{"formula": "Ba2SrAlO4F", "sg": "P4/nmm", "xc": "hybrid DFT (HSE06)", "calculated direct gap E_g^dir [eV]": 4.22}
{"formula": "Zn2NiCo2Se5", "sg": "P-4m2, No. 115", "xc": "DFT (r2SCAN)", "average volume per atom [Å³/atom]": 21.3}
{"formula": "LiF (lithium fluoride)", "sg": "P63/mmc, No. 194", "measured": "LiF (Fm-3m): band gap 13.7 eV (single crystal, direct)", "xc": "hybrid DFT (HSE06)", "calculated bandgap [eV]": 11.53}
{"formula": "Ba2InO3Br", "sg": "P4/nmm", "xc": "hybrid DFT (HSE06)", "calculated direct gap E_g^dir [eV]": 3.80}